| Crystal | Symmetry | Theory | Remark | Result |
|---|---|---|---|---|
| Mn3FeRh2 | P4/mmm | r2SCAN meta-GGA | - | formation energy -0.20 eV/atom |
| Rb2Cu2HfS4 | C222 | HISS+SOC | doubtful | hole mass (harmonic mean over directions) 1.693 m_e |